Simulation summary

PdNiSi2 (Pmm2), (110) surface, 6.8 Å film / DFT (r2SCAN) / surface formation energy: 0.91 J m-2
CdPbSTe (112̄0) (R3m), film 6.3 angstroms in thickness / MACE-MPA-0 (machine-learned potential) / surface formation energy: 0.16 J m-2
wurtzite boron monophosphide (101̄0) (P6₃mc), film 11.0 angstroms in thickness / DFT-PBEsol / surface formation energy: 1.67 J m-2
InGa₂PAs₂ (112̄0) (P3m1), film 10.3 angstroms in thickness / PET-OMat-S (machine-learned potential) / surface formation energy: 0.47 J m-2
CoNiSi (010) (Pnma), film 5.5 angstroms in thickness / DFT-PBEsol / surface formation energy: 2.64 J m-2
NaAgO (I4/mmm), (110) surface, 6.6 Å film / PET-OMAD-S+D3(BJ) (machine-learned potential) / surface formation energy: 0.62 J m-2
B2 TiZn (110) (Pm3̄m), film 8.8 angstroms in thickness / DFT-PBEsol / surface formation energy: 2.10 J m-2
LaRhGe₃ (100) (I4mm), film 8.9 angstroms in thickness / DFT (r2SCAN) (remark: doubtful: it includes the strain energy of another functional's geometry) / surface formation energy: 1.06 J m-2
VWCN (R3m), (11-20) surface, 9.0 Å film / DFT-PBEsol / surface formation energy: 2.43 J m-2
L10 iron platinum (110), film 9.5 angstroms in thickness / SevenNet-0 (machine-learned potential) / surface formation energy: 1.46 J m-2
SnSiO4 (Pmn21), (100) surface, 7.4 Å film / PBE+D3(BJ) (remark: doubtful: it includes the strain energy of another functional's geometry) / surface formation energy: 1.71 J m-2
zinc-blende ZnTe (110), film 19.7 angstroms in thickness / DFT-PBEsol (remark: doubtful: it includes the strain energy of another functional's geometry) / surface formation energy: 0.34 J m-2 [experiment: surface energy 0.56 J/m² ((110) face, fracture energy, fracture experiments)]